As measured, SiC (R3m) has a = 3.08, c = 68 Å (27R). As measured, SiC (phase not stated) has a density of 3.16 g/cm³ (ceramic, 293 K, sintered).
Task: estimate the GGA-PBEsol result for 24R-SiC (R3m).
Answer: a-axis lattice constant 3.079 Å, unit cell dimension c 60.40 Å, ρ 3.223 g/cm³, average distance from each atom to its closest neighbor 1.885 Å and shortest distance between silicon and a neighbouring atom 1.884 Å

Task: estimate the PBEsol+SOC result for Hf4WC5 (R-3m).
Answer: electronic density of states near the Fermi level (within about 0.2 eV) 0.210 states/eV per atom

Task: estimate the GGA-PBEsol result for a sheet of BiAsS3 (on the lattice of BiSbS3).
Answer: ionization potential (IP) 6.0 eV

Q: What does GGA-PBEsol give for Ca2TiSnO6 (P4/mmm) (remark: doubtful)?
A: The hole effective mass mh* harmonically averaged over directions is 1.125 mₑ.

Experiment gives V4GaS8 (F-43m) a saturation moment per atom of 0.062 μB.
Q: What does r²SCAN give for cubic V4GaS8?
A: The net spin moment is 0.4 μB/atom.

Q: What does HSE give for ordered Sc0.5In0.5N (R-3m) (under biaxial strain of +1% in the (0001) plane)?
A: The theoretical band-gap energy is 2.2 eV.

Task: estimate the GGA-PBEsol result for Hf4CN2 (Cmme).
Answer: d_max from C to its first coordination shell 2.273 Å

Q: What does GGA-PBE give for Ti3CrMo2N6 (P-6) (remark: doubtful: it includes the strain energy of another functional's geometry)?
A: The formation energy is -0.9 eV atom⁻¹.

Q: What does GGA-PBEsol give for Ba2SbNbS6 (P-3m1)?
A: The mean atomic volume is 26 A^3/atom.

Q: What does GGA-PBE give for rock-salt SnTe (Fm-3m) (under biaxial strain of +1.5% in the (0001) plane)?
A: The E_strained − E_unstrained is 2.255 meV/atom and the average in-plane stress (tensile positive) is 0.831 GPa.

Q: What does GGA-PBE give for K2PbPBr (Cmmm)?
A: The formation energy is -0.6 eV atom⁻¹.

Q: What does GGA-PBEsol give for Sb2AlAs3 (I-4m2) (lattice parameters set to In2AlAs3 values)?
A: The electronic density of states near the Fermi level (within about 0.2 eV) is 0.409 states/eV per atom.

Q: What does GGA-PBE give for NaLaHf2O6 (Amm2)?
A: The hole effective mass mh* harmonically averaged over directions is 1.382 mₑ.

Task: estimate the MACE-MPA-0 (machine-learned potential) result for MnFe2Co (P-6m2).
Answer: GH 67.06 GPa, modulus of elasticity (Hill average) 175.4 GPa, elastic stiffness constant C11 260.9 GPa, elastic stiffness constant C12 138.3 GPa, elastic stiffness constant C13 65.20 GPa and elastic stiffness constant C33 313.2 GPa

Task: estimate the r²SCAN result for TaVNbCN2 (Amm2) (-1.5% biaxial strain in the (010) plane).
Answer: theoretical band-gap energy 0.0 eV

Q: What does GGA-PBEsol give for FeCo3 (Pmmm) (uniaxial strain ∥ [010]: -2%)?
A: The net spin moment is 1.8 μB/atom.